First-principles data

| Compound | System | Method | Remark | Arrhenius activation energy of the surface reaction starting from the adsorbed state at 250 °C [eV] | log10[k(250 °C)/s⁻¹] for the adsorbed precursor state reacting | log10 of the backward rate constant (s⁻¹) at 250 °C | log10 of the reaction probability at 250 °C |
|---|---|---|---|---|---|---|---|
| bare Mo(110) surface | reaction HfCl4 → HfCl3* + Cl* at a full inhibitor layer of (dimethylamino)trimethylsilane (bound by SiMe3(NMe2) → SiC5H14N* + ½ H2; 2.0 per nm²), 1.54 nm² supercell, gas pressure 10 Pa | transition-state theory on optB88-vdW//r2SCAN+rVV10 | not checked against measurements; from a constrained structure, not a true saddle; other bonds change too; the inhibitors move aside, over an unknown barrier; the rate leaves out the wait in a deeper state, so may be far too fast; the top may be a constrained point on the way into the layer; with estimated vibrations | 0.31 | 9.1 | 0.3 | -3.6 |